Calculated properties

Task: estimate the r²SCAN+rVV10 with HSE06 band edges result for the Sr3GeO (100)/Ge (110) heterointerface.
Answer: valence band offset (Sr3GeO relative to Ge) 0.175 eV and conduction band offset (Sr3GeO relative to Ge) 0.162 eV

Task: estimate the r²SCAN+rVV10 with HSE06 band edges result for R3m KNO3(11-20) on F-43m CdTe(110).
Answer: valence band offset (KNO3 relative to CdTe) -3.41 eV and conduction band offset (KNO3 relative to CdTe) 0.357 eV

Task: estimate the r²SCAN+rVV10 with HSE06 band edges result for F-43m BAs(111)B on P42/mnm TiO2(110).
Answer: valence band offset (BAs relative to TiO2) 3.13 eV and conduction band offset (BAs relative to TiO2) 1.51 eV

Q: What does r²SCAN+rVV10 with HSE06 band edges give for the SiO2 (101) (P4_12_12)/SnNb2O6 (001) heterointerface?
A: The valence band offset (SiO2 relative to SnNb2O6) is -2.67 eV and the conduction band offset (SiO2 relative to SnNb2O6) is 2.41 eV.

Q: What does r²SCAN+rVV10 with HSE06 band edges give for the InSe (0001) (P6_3/mmc)/Si (111) heterointerface, lattice match 2?
A: The valence band offset (InSe relative to Si) is 0.203 eV and the conduction band offset (InSe relative to Si) is 0.209 eV.

Task: estimate the r²SCAN+rVV10 with HSE06 band edges result for the AlPO4 (0001)/Sr4P2O (101) heterointerface.
Answer: valence band offset (AlPO4 relative to Sr4P2O) -4.82 eV and conduction band offset (AlPO4 relative to Sr4P2O) 1.12 eV

Q: What does r²SCAN+rVV10 with HSE06 band edges give for the AgSbF6 (100)/SiC (100) (F-43m) heterointerface?
A: The valence band offset (AgSbF6 relative to SiC) is -2.62 eV and the conduction band offset (AgSbF6 relative to SiC) is -1.51 eV.

Task: estimate the r²SCAN+rVV10 with HSE06 band edges result for the MgS (100)/4H SiC (11-20) heterointerface.
Answer: valence band offset (MgS relative to SiC) -1.50 eV and conduction band offset (MgS relative to SiC) -0.810 eV

Q: What does r²SCAN+rVV10 with HSE06 band edges give for the Te (10-10)/Th2N2Te (103) heterointerface?
A: The valence band offset (Te relative to Th2N2Te) is 0.0554 eV and the conduction band offset (Te relative to Th2N2Te) is -1.58 eV.

Q: What does r²SCAN+rVV10 with HSE06 band edges give for the Sr4P2O (001)/WSe2 (0001) heterointerface?
A: The valence band offset (Sr4P2O relative to WSe2) is 0.617 eV and the conduction band offset (Sr4P2O relative to WSe2) is 1.11 eV.

Q: What does r²SCAN+rVV10 with HSE06 band edges give for the SrMg2As2 (0001)/Tm2O2S (0001) heterointerface (remark: 4f levels left out)?
A: The valence band offset (SrMg2As2 relative to Tm2O2S) is 2.35 eV and the conduction band offset (SrMg2As2 relative to Tm2O2S) is 0.0774 eV.

Q: What does r²SCAN+rVV10 with HSE06 band edges give for the Ca3VN3 (100)/ScAlN2 (010) [wurtzite (10-10)] heterointerface?
A: The valence band offset (Ca3VN3 relative to ScAlN2) is 1.48 eV and the conduction band offset (Ca3VN3 relative to ScAlN2) is -0.821 eV.

Task: estimate the r²SCAN+rVV10 with HSE06 band edges result for P-3m1 Pr2O2Se(01-11) on Cmc21 Rb2S3(100) (remark: 4f levels left out).
Answer: valence band offset (Pr2O2Se relative to Rb2S3) 0.254 eV and conduction band offset (Pr2O2Se relative to Rb2S3) 0.861 eV

Q: What does r²SCAN+rVV10 with HSE06 band edges give for Cmce BaSiN2(010) on Fd-3m Si(110)?
A: The valence band offset (BaSiN2 relative to Si) is -0.0694 eV and the conduction band offset (BaSiN2 relative to Si) is 2.95 eV.

Task: estimate the r²SCAN+rVV10 with HSE06 band edges result for the GdVO4 (110)/AlN (10-10) heterointerface (remark: 4f levels left out).
Answer: valence band offset (GdVO4 relative to AlN) -2.36 eV and conduction band offset (GdVO4 relative to AlN) -3.55 eV

Q: What does r²SCAN+rVV10 with HSE06 band edges give for the Xe (111)/BaMg2Bi2 (0001) heterointerface?
A: The valence band offset (Xe relative to BaMg2Bi2) is -4.66 eV and the conduction band offset (Xe relative to BaMg2Bi2) is 1.74 eV.